DFT results

We ran r²SCAN on Ca(BH4)2 (P42/m) and found that its calculated a_V (lowest direct gap) is -0.08 eV and its bulk modulus of elasticity is 19.2 GPa.

When InGa2AlS6 (C2/c) is calculated with r²SCAN, the calculated a_V (lowest direct gap) is -5.92 eV and the bulk modulus of elasticity is 75.3 GPa.